We ran DFT (r2SCAN) on SnGeSi14 (No. 111) (uniaxial strain ∥ [001]: +4.5%, transverse dimensions constant) (remark: doubtful) and found that its energy relative to the unstrained cell is 20.04 meV/atom.
We ran DFT (PBE) on niobium titanium carbide (Nb2TiC3) (No. 164) and found that its volume is 11 Å³ per atom.
We ran LAK on VTa2C3 (P-3m1) (remark: doubtful: it includes the strain energy of another functional's geometry) and found that its energy of formation is -0.6 eV per atom.
When CoPt2Cu intermetallic (No. 119) is calculated with EAM (force field), the volume is 13 Å³ per atom.
We ran GW (G0W0 from PBE) on lanthanum scandium aluminum oxide (LaScAl2O6) (No. 44) (at 4.5 GPa) and found that its computed band gap is 6.0 eV.
When BaPbTiSnO6 (No. 44) is calculated with DFT (PBE), the lattice constant a is 5.516 Å, the lattice constant b is 5.572 Å, the lattice constant c is 9.849 Å, the density is 6.661 g/cm³ and the mean distance to the nearest neighbour is 2.064 Å.
We ran DFT (PBE) on InSbPAs (No. 25) and found that its volume is 24 Å³ per atom.
We ran DFT (PBEsol) on In2TeS (No. 166) (at 1.5 GPa) and found that its change in volume is -2.446 %.
We ran PBE0@PBE on magnesium cadmium zinc selenide (Mg3CdZn2Se6) (No. 156) and found that its computed band gap is 2.9 eV.
We ran DFT (PBEsol) on barium zirconium titanium oxide (Ba2ZrTiO6) (No. 38) and found that its volume is 14 Å³ per atom.
We ran PET-MAD-S 1.6 (machine-learned potential) on magnesium cadmium telluride (MgCdTe2) (No. 156) (uniaxial strain ∥ [11-20]: +3%, transverse dimensions constant) and found that its energy relative to the unstrained cell is 5.300 meV/atom and its uniaxial stress, positive in tension is 1.611 GPa.
We ran hybrid DFT (HSE06) on TiSiO4 (Cmmm) and found that its computed band gap is 2.7 eV.
We ran PET-OMat-S (machine-learned potential) on HfTi3O8 (C2/m) (+2.4% biaxial strain in the (001) plane) and found that its energy relative to the unstrained cell is 12.30 meV/atom and its mean in-plane stress, positive in tension is 7.395 GPa.
When MoW2N3 (I4/mmm) is calculated with DFT (PBE), the volume is 10 Å³ per atom.
We ran PET-OMat-S (machine-learned potential) on Ge3C (No. 186) and found that its volume is 18 Å³ per atom.
When Ga2AsSb (No. 8) is calculated with DFT (PBEsol), the density of states within about 0.2 eV of the Fermi level is 0.346 states/eV per atom.